First-principles data

the gas-phase dissociation Zn(tBu)⁻ → Zn + tBu⁻
functional: ωB97M-V//ωB97X-D3(BJ)
remark: not checked against measurements
dissociation energy at 0 K: 1.22 eV

the gas-phase dissociation PHMe⁻ → PMe + H⁻
functional: ωB97M-V//ωB97X-D3(BJ)
remark: not checked against measurements
dissociation energy at 0 K: 3.34 eV

F atom loss from gas-phase RuFCl2⁻ to give RuCl2⁻
functional: ωB97M-V//ωB97X-D3(BJ)
remark: not checked against measurements
dissociation energy at 0 K: 4.09 eV

gas-phase dissociation Htfac⁻ → CH3C(O)CHCCF3 + OH⁻, parent molecule: trifluoroacetylacetone (enol)
functional: ωB97M-V//ωB97X-D3(BJ)
remark: not checked against measurements
dissociation energy at 0 K: 4.26 eV

dissociation of C$_{2}$HF$_{5}$⁺ into CF$_{3}$⁺ and CHF$_{2}$ in the gas phase, parent molecule: pentafluoroethane
functional: ωB97M-V//ωB97X-D3(BJ)
remark: not checked against measurements
dissociation energy at 0 K: 1.16 eV

gas-phase dissociation SnEt2Cl2⁻ → SnEtCl2 + C2H5⁻
functional: ωB97M-V//ωB97X-D3(BJ)
remark: not checked against measurements
dissociation energy at 0 K: 4.07 eV

gas-phase dissociation Ir(C4H6)⁻ → Ir⁻ + 1,3-C4H6, ligand: butadiene
functional: ωB97M-V//ωB97X-D3(BJ)
remark: not checked against measurements
dissociation energy at 0 K: 1.67 eV

gas-phase CO elimination from FeH$_{2}$(CO)$_{2}$⁻ yielding FeH$_{2}$(CO)⁻
functional: ωB97M-V//ωB97X-D3(BJ)
remark: not checked against measurements; unsure, as CCSD(T) disagrees; spin-contaminated
dissociation energy at 0 K: 0.99 eV

fragmentation of gaseous WF$_{2}$Cl$_{3}$⁺ to WFCl$_{3}$⁺ and a neutral F atom
functional: ωB97M-V//ωB97X-D3(BJ)
remark: not checked against measurements
dissociation energy at 0 K: 4.02 eV

H⁻ + Rh(PF$_{3}$)$_{4}$ dissociation channel of isolated RhH(PF$_{3}$)$_{4}$⁻
functional: ωB97M-V//ωB97X-D3(BJ)
remark: not checked against measurements
dissociation energy at 0 K: 3.49 eV

gas-phase dissociation BCl2(OSiH3)⁻ → BCl(OSiH3)⁻ (rearranged) + Cl
functional: ωB97M-V//ωB97X-D3(BJ)
remark: not checked against measurements; the ion is at best metastable
dissociation energy at 0 K: 2.51 eV

gas-phase dissociation SiMe3(CH2tBu)⁺ → SiMe3⁺ + CH2tBu
functional: ωB97M-V//ωB97X-D3(BJ)
remark: not checked against measurements
dissociation energy at 0 K: 1.21 eV

the gas-phase dissociation Fe(allyl)⁻ → Fe⁻ + allyl
functional: ωB97M-V//ωB97X-D3(BJ)
remark: not checked against measurements; unsure, as CCSD(T) disagrees
dissociation energy at 0 K: 1.89 eV

the gas-phase dissociation MoCl4(NCMe)2⁺ → MoCl4(NCMe)⁺ + MeCN, NCMe: acetonitrile
functional: ωB97M-V//ωB97X-D3(BJ)
remark: not checked against measurements
dissociation energy at 0 K: 1.22 eV

gas-phase dissociation Ge(OH)(dmap)⁻ (rearranged) → Ge(OH)⁻ + dmap, dmap: 1-dimethylamino-2-propoxo
functional: ωB97M-V//ωB97X-D3(BJ)
remark: not checked against measurements; the ion is at best metastable; a dipole-bound anion wouldn't show in this basis
dissociation energy at 0 K: 3.59 eV

gas-phase dissociation Ru(allyl)(CO)2⁺ → Ru(CO)2 + allyl⁺
functional: ωB97M-V//ωB97X-D3(BJ)
remark: not checked against measurements
dissociation energy at 0 K: 4.01 eV